{"compound": "a-InGaZnO4", "system": "O atom (bonded to 2 In, 1 Ga and 1 Zn; 3.10 Å from the defect) at an O vacancy holding one H (charge +1; as H on metal; the missing O was bonded to 2 In and 1 Ga; nearest metals Ga at 1.9 Å, In at 2.1 Å, In at 2.7 Å, In at 3.5 Å and In at 3.6 Å)", "method": "DFT (r2SCAN)", "remark": "not checked against measurements; a learned potential made the glass; without the cell's charged background, about 0.2 eV higher per unit of positive charge; with the core hole its sign may differ", "initial-state ΔBE(O 1s) vs. the O mean in the defect-free film [eV]": -0.29, "initial-state chemical shift of the O 1s XPS binding energy from the same atom's defect-free value [eV]": 0.04}